First-principles data

Crystal & System & Theory & Remark & E$_{a}$ from the adsorbed state [eV] & Apparent barrier (transition state vs. separated reactants) [eV] \\
\hline
amorphous HfO$_{2}$ surface with an OH density of 6.7 nm⁻² & reaction C8H18O3P* + H2O → OctPO3H2 + OH* at a full inhibitor layer of octylphosphonic acid (bound by OctPO3H2 + OH* → PC8H17O3* + H* + H2O; 5.0 per nm²), 1.19 nm² supercell & ωB97M-V//r2SCAN+rVV10 & r2SCAN+rVV10 missed its lab check on layers' densities and losses; a higher saddle may lie on the way; an unconfirmed saddle; one patch of a glass that a learned potential made; other bonds change too; the top comes before the co-reactant splits & 1.06 & 0.79 \\